Calculated properties

- Si-Si bond oxidation by H2SO5 in water (silicon cluster model Si(SiH3)3-SiH3), 3 additional explicit water molecules, 1 M preassociated etchant, single-step oxidation: r2SCAN-D4/SMD//B3LYP-D4 (remark: this method missed its lab check; another saddle is lower in this method) Gibbs energy barrier at 25 °C (largest rise from the reactants or any minimum reached first) 92.7 kJ/mol, log10 of the Eyring rate per bond in s⁻¹ (25 °C, 1 mol/L of preassociated etchant) -3.5
- •C≡Si_3 centre near the polar-face 4H-SiC/SiO2 interface, 0.8 Å into the 4H-SiC from interface 2, the C face, (000-1), of 4H-SiC against SiO2, total charge 0, reaction: C-H + HCl → C-Cl + H2: r2SCAN meta-GGA (remark: one path at one site in one model; an end point may not be fully relaxed; the reactants have a lower arrangement; the products have a lower arrangement; not checked against measurements) reaction energy (final less initial state) 4.49 eV
- a-In-Ga-O (cation ratio In:Ga = 3:1), In atom (bonded to 6 O; 3.18 Å from the defect) at an O vacancy holding two H (charge +2; as one H on metal and a hydroxyl; the missing O was bonded to 3 In and 1 Ga; nearest metals Ga at 2.0 Å, In at 2.1 Å, In at 2.2 Å, In at 2.4 Å and In at 3.6 Å): r2SCAN meta-GGA (remark: not checked against measurements; a learned potential made the glass; without the cell's charged background, about 0.2 eV higher per unit of positive charge; with the core hole its sign may differ) initial-state In 1s binding-energy shift (relative to its element's mean in the defect-free film) -0.15 eV, initial-state In 1s binding-energy shift (relative to the same atom without the defect) 0.20 eV
- theta-Al2O3 [C2/m], Be interstitial migration, path: the lowest for long-range travel along one line, charge +2: HSE06 hybrid DFT (remark: a rival form or path lies close; not checked against measurements) lowest principal value of the saddle's elastic dipole less the ground state's orientation average (positive if it expands the crystal) -11.4 eV, middle principal value of the saddle's elastic dipole less the ground state's orientation average (positive if it expands the crystal) -1.6 eV, highest principal value of the saddle's elastic dipole less the ground state's orientation average (positive if it expands the crystal) 14.0 eV
- ordered Hf0.5Zr0.5O2 [Pc], Sc_Hf-Sc_Hf complex, polar orthorhombic phase, Hf and Zr in alternate (001) planes, charge -1, spin 1/2, about C1 symmetry, nucleus: Hf with 7 O at 2.03 to 2.28 Å, 4.67 Å from the atom with the most spin: r2SCAN on HSE06 geometries (remark: this charge is never the stable one) net spin on the atom (in its Voronoi cell) 0.001 electrons
- amorphous SiO2 with 4.1 OH/nm², band of the bend of OH bonded to Si (mixed with the Si-O stretch of OH bonded to Si; the lower in wavenumber of 2 such; one mode per cell) at the reacting site before the step O-H* + O-Hf(C5H5)(NMe2)2* → (O)2Hf(C5H5)(NMe2)* + HNMe2 (earlier: HfCp(NMe2)3 binds at O-H and loses NMe2 as HNMe2), 1.5 nm² per periodic cell: r2SCAN+rVV10 (remark: one small patch, and a learned potential made the glass) share of the named motion in the band 62 %
- Al2O3 on Al0.25Ga0.75N(0001), Al atom (bonded to 1 H at 1.60 Å and 3 O at 1.72 to 1.80 Å; bonded to the added H; 4.3 Å into the amorphous Al2O3 from the interface at the Ga face (0001) of Al0.25Ga0.75N) at interstitial H (charge -1; 3.4 Å into the amorphous Al2O3 from the interface at the Ga face (0001) of Al0.25Ga0.75N) in a stack: PBEsol ΔSCF on HSE06 geometries (remark: atoms' shifts narrowly missed their lab check; one small model of the interface; the glass has partly ordered; the frozen core made Al's shifts 12% off in test molecules) core-level Al 2p binding-energy shift (relative to the same atom without the defect) -0.58 eV, initial-state part of the Al 2p shift (relative to the same atom without the defect) -0.41 eV, final-state (screening) part of the Al 2p shift (relative to the same atom without the defect) -0.17 eV
- clean (110) surface of molybdenum, N atom (bonded to 2 C and Ta, and to Mo of the surface; one of 2 alike) of intact adsorbed Ta(NtBu)(NEt2)3, adsorbate coverage of 0.65 per nm²: RPBE ΔSCF on r2SCAN+rVV10 geometries (remark: not checked against measurements) core-level N 1s binding-energy shift (relative to N bonded to 2 C and Ta in gaseous Ta(NtBu)(NEt2)3, after adding the adsorbate-free surface's work function) -0.05 eV
- HfC [Fm-3m], Ru on Hf's site, rich limits set by the pure elements or spontaneous vacancies, ignoring other compounds: optB86b-vdW on r2SCAN geometries (remark: not checked against measurements) solution energy (Hf-rich, Ru from bulk Ru) 3.49 eV, solution energy (C-rich, Ru from bulk Ru) 2.07 eV
- reaction Sc(Me-amd)Cp2* → Sc(CH3NC(CH3)NCH2)Cp2* + H* on Al/Sc-terminated Al3Sc(111) precovered with 15.3 Al per nm², 2.03 nm² cell, Me-amd: N,N'-dimethylacetamidinate: harmonic transition-state theory on rev-vdW-DF2 (remark: this method missed its lab check on clean surfaces' barriers; the surface itself rearranges; the layer rearranges into a higher form than its reference, and a lower one may exist; only an estimate, as no saddle converged; may be too fast, as any rise to the separated fragments isn't counted) log10 of the forward rate constant in s⁻¹ (200 °C) -2.4, log10 of the forward rate constant in s⁻¹ (300 °C) 0.1, log10 of the forward rate constant in s⁻¹ (400 °C) 1.8, log10 of the reaction probability per collision from the gas (300 °C) -10.3
- ordered Mg0.75Cd0.25Te [P-43m], Na_Cd center, atomically ordered alloy, each species in equilibrium with its pure elemental phase: r2SCAN+rVV10 with HSE06 band edges (remark: not checked against measurements) formation energy with Fermi level in mid gap -0.18 eV, most stable charge with Fermi level in mid gap -1 e
- amorphous HfO2 on amorphous In3GaZn2O8, O atom (bonded to 1 H at 0.97 Å, 1 Ga at 1.90 Å and 1 In at 2.21 Å; bonded to the added H; 6.3 Å into the amorphous In3GaZn2O8 from the interface) at W on In's site with added H (charge +4; 4.5 Å into the amorphous In3GaZn2O8 from the interface) in a stack: PBEsol ΔSCF on HSE06 geometries (remark: atoms' shifts narrowly missed their lab check; one small model of the interface; includes a wider rearrangement of the stack) core-level O 1s binding-energy shift (relative to the same atom without the defect) 2.55 eV, initial-state part of the O 1s shift (relative to the same atom without the defect) 1.76 eV, final-state (screening) part of the O 1s shift (relative to the same atom without the defect) 0.79 eV
- monoclinic HfO2 [P21/c], Sc on Hf's site next to interstitial Cu, charge -2: r2SCAN meta-GGA (remark: such values missed their lab check, which had only other elements) initial-state Hf 4f binding-energy shift from the perfect crystal (one atom 3.1 Å from the defect's centre) -0.78 eV, initial-state Hf 4f binding-energy shift from the perfect crystal (one atom 3.3 Å from the defect's centre) -0.30 eV, initial-state Hf 4f binding-energy shift from the perfect crystal (one atom 3.6 Å from the defect's centre) -0.85 eV, initial-state Hf 4f binding-energy shift from the perfect crystal (one atom 4.0 Å from the defect's centre) -0.59 eV, initial-state Hf 4f binding-energy shift from the perfect crystal (one atom 5.6 Å from the defect's centre) -0.59 eV, initial-state Hf 4f binding-energy shift from the perfect crystal (one atom 5.9 Å from the defect's centre) -0.57 eV
- ordered In0.25Al0.75As [P-43m], Ni_Al center, chemically ordered alloy: r2SCAN meta-GGA unpaired electrons (charge 0) 3, unpaired electrons (charge -1) 2, unpaired electrons (charge -2) 1, local moment on the Ni atom (charge 0, in its PAW sphere) 1.33 μB, local moment on the Ni atom (charge -1, in its PAW sphere) 1.23 μB, local moment on the Ni atom (charge -2, in its PAW sphere) 0.77 μB
- O vacancy in the vicinity of the a-SiO2/a-HfO2 interface (model no. 2), 1.8 Å into the amorphous HfO2 from interface 1, total charge 0, reaction: among the atoms of the O vacancy + H2, a step that breaks Hf-O, Hf-O, Hf-H, Hf-H, Hf-O and Hf-O and forms Hf-H, Hf-H, Hf-O and Hf-H: RPBE (remark: one path at one site in one model; not checked against measurements) reaction energy (final less initial state) -0.58 eV
- diffusion of the interstitial H along the coincidence interface of Al3Sc(111) with N-terminated TiN(111), lattices matched 1:4 by surface cells, in-plane rotation 0°, TiN lattice strained to fit by -3.4% and -3.4%: RPBE (remark: the same calculation in r2SCAN missed its lab check; an idealized interface) migration barrier (along [10-1]) 0.67 eV, migration barrier (along [-12-1]) 0.67 eV, migration barrier in the easiest direction minus the bulk's 0.53 eV, migration barrier in the easiest direction minus the bulk's, plus the segregation energy -0.25 eV
- baddeleyite (ZrO2), Nb_Zr-N_O complex, charge +1, spin 1/2, on the O site with 3 Zr at a mean 2.09 Å, about C1 symmetry, nucleus: O with 1 Nb at 1.91 Å and 2 Zr at 2.18 to 2.26 Å, 2.66 Å from the atom with the most spin: r2SCAN on HSE06 geometries (remark: this charge is never the stable one; the sign means little, as η is near 1) quadrupole coupling eQVzz/h of ¹⁷O -1.40 MHz
- zinc-blende Si0.5Ge0.5, Mn_Si center, an ordered alloy, charge -1, spin 2, about Cs symmetry, nucleus: Si with 4 Ge at 2.39 to 2.41 Å, 3.94 Å from the atom with the most spin, mean of 2 alike: r2SCAN on HSE06 geometries (remark: may be spin-contaminated; the isotropic part lacks core polarization) isotropic ²⁹Si hyperfine coupling a -4.56 MHz, axial ²⁹Si hyperfine coupling b (A∥ = a + 2b) 0.19 MHz
- the aqueous cleavage of the Si-O bond of Si(OSiH3)(OH)2-OSiH3 (a cluster model of SiO2) by H3PO4, 1 further explicit water, etchant at 1 mol/L, associative path: ωB97M-V/SMD//B3LYP-D4 (remark: this method missed its lab check) electronic energy of the product complex relative to the separated reactants -41.7 kJ/mol
- 3C-SiC [F-43m], Al on Si's site next to B on C's site, 3C polytype, charge -1, spin 1/2, about C3v symmetry, nucleus: C with 3 Si at 1.85 to 1.86 Å and 1 Al at 1.96 Å, 3.29 Å from the atom with the most spin, mean of 3 alike: DD-PBE0 on HSE06 geometries isotropic ¹³C hyperfine coupling a 11.1 MHz, axial ¹³C hyperfine coupling b (A∥ = a + 2b) 4.08 MHz, net spin on the atom (in its Voronoi cell) 0.037 electrons
- zb-AlN:Zn,Sn with Zn on 4.17% and Sn on 4.17% of cation sites, fully relaxed Al44Zn2Sn2N48 supercell, one special quasi-random structure: HSE06 on r2SCAN+rVV10 geometries (remark: not checked against measurements) highest filled level relative to the wurtzite phase's (aligned at the anions) 0.69 eV, lowest empty level relative to the wurtzite phase's (aligned at the anions) -0.54 eV
- a-Ga-Zn-O (cation ratio Ga:Zn = 5:1), O atom (bonded to 3 Ga; 2.76 Å from the defect) at an O vacancy holding one H (charge -1; as H on metal; the missing O was bonded to 3 Ga and 1 Zn; nearest metals Ga at 1.6 Å, Ga at 1.7 Å, Ga at 2.3 Å, Zn at 2.6 Å and Ga at 3.4 Å): r2SCAN meta-GGA (remark: not checked against measurements; a learned potential made the glass; metals trap two of the electrons; without the cell's charged background, about 0.2 eV higher per unit of positive charge; with the core hole its sign may differ) initial-state O 1s binding-energy shift (relative to its element's mean in the defect-free film) 0.01 eV, initial-state O 1s binding-energy shift (relative to the same atom without the defect) 0.22 eV
- gaseous Ru(dmae)2, name: bis(2-dimethylaminoethoxo)ruthenium: binary-encounter-Bethe (BEB) theory on G0W0 levels//ωB97X-D3(BJ) (remark: not checked against measurements; a ground state's spin is unsure) peak total electron-impact ionization cross section 41.5 Å², electron energy at the peak of the ionization cross section 74 eV
- reaction W(CH3)* → W* + CH3* on Si-terminated tetragonal WSi2(112) precovered with 14.5 Si per nm², slab cell with a surface area of 1.24 nm²: optB88-vdW//rev-vdW-DF2 (remark: the same calculation in rev-vdW-DF2 missed its lab check on clean surfaces' barriers; the search may have missed a lower arrangement of the layer) energy of the transition state less that on the clean surface, both relative to the gas 0.46 eV
- Ga vacancy near the interface of SiO2 on the polar faces of GaN, 5.9 Å inside GaN from interface 1 (GaN Ga face (0001) against SiO2), bonded to 4 N, EF at the top of the GaN valence band, μ_Ga = μ(α-Ga): r2SCAN meta-GGA (remark: one site in one model; the defect moves or rebonds away from this site; not checked against measurements) formation energy (charge +2) 7.34 eV
- the aqueous oxidation of the Ge-Si bond of Ge(OH)F2-SiH3 (a cluster model of SiGe) by HO2⁻, 3 further explicit waters, etchant at 1 mol/L, multistep oxidation: LC-ωPBE-D3(BJ)/SMD//B3LYP-D4 (remark: this method missed its lab check; ωB97M-V's barriers for Ge and SiGe are far above those from measured etch rates) Gibbs energy barrier at 25 °C (largest rise from the reactants or any minimum reached first, even off the path) 98.3 kJ/mol, log10 of the Eyring rate per bond in s⁻¹ (25 °C, 1 mol/L of etchant) -4.4
- wurtzite AlN [P63mc], Pt_Al center, charge -2, spin 1/2, about C1 symmetry, nucleus: Pt with 3 N at 2.06 to 2.18 Å, part of the defect and with the most spin: HSE06 hybrid DFT (remark: transition-metal guests' couplings missed their lab check; much of the isotropic part may be the PAW potential's error; the orbital term is left out, and may be large) principal ¹⁹⁵Pt hyperfine value (smallest in size) -411 MHz, principal ¹⁹⁵Pt hyperfine value (middle in size) -762 MHz, principal ¹⁹⁵Pt hyperfine value (largest in size) -1426 MHz, core-polarization part of the isotropic ¹⁹⁵Pt hyperfine coupling -1089 MHz
- amorphous oxide with a metal composition of In:Ga:Zn = 3:2:1, In atom (bonded to 5 O at 2.09 to 2.23 Å), no defects, quench #6: r2SCAN meta-GGA (remark: such values missed their lab check, which had only other elements; a learned potential made the glass) quadrupole coupling C_Q of ¹¹⁵In -187 MHz, field-gradient asymmetry η 0.81
- BeSe [F-43m], tensile loading in the [111] direction, uniaxial stress state: r2SCAN meta-GGA strain energy (at 1% tensile strain) 0.9 meV/atom, strain energy (at 2.5% tensile strain) 5.3 meV/atom, strain energy (at 5% tensile strain) 20.3 meV/atom, strain energy (at 7.5% tensile strain) 43.5 meV/atom, strain energy (at 10% tensile strain) 72.9 meV/atom, strain energy (at 12.5% tensile strain) 105.6 meV/atom
- periodic bulk crystal of FeCl2 [C2/m], etch reaction FeCl2(s) + HI(g) → FeClI(g) + HCl(g): RPBE//r2SCAN+rVV10 (remark: only r2SCAN+rVV10 has a lab check's verdict) overall reaction energy per atom removed 0.57 eV
- amorphous In-Ga-Zn oxide (In:Ga:Zn = 3:1:1), O atom (neighbours Zn at 1.94 Å (which has 4 O), Zn at 1.95 Å (5 O), In at 2.08 Å (6 O), In at 2.45 Å (6 O)), defect-free, quenched sample 6: r2SCAN meta-GGA (remark: not checked against measurements; a learned potential made the glass) initial-state O 1s binding-energy shift (relative to its element's mean in the defect-free film) -0.30 eV
- substitutionally Ga-doped MgZnO2 (Pmc21, 12.5% of Mg sites, 2.6×10²¹ cm⁻³), long-range-ordered alloy, regularly spaced neutral dopants, constrained to the pristine r2SCAN cell, no SO coupling: LAK on r2SCAN geometries (remark: not checked against measurements) Fermi level above the conduction band edge (undoped host with as many electrons in jellium) 1.561 eV